DFT results

Within WC, PtIrSi in F-43m is found to have a DOS near E_F (about ±0.2 eV) of 0.301 states/eV per atom and an avg. Fermi velocity v_F of 10.35 10⁵ m/s.

GeSn in Cm (at the lattice parameters of AlGe) was studied in DFT-PBEsol, where its DOS near E_F (about ±0.2 eV) equals 0.447 states/eV per atom and its avg. Fermi velocity v_F equals 11.03 10⁵ m/s.